Within PBEsol, Ag replacing Pt (Ag_Pt) (10-fold site) in Al2 Pt8 Si1 (space group #2) (1 out of 24) is found to have a density of states within about 0.4 eV of the Fermi level of 0.414 states/eV per atom.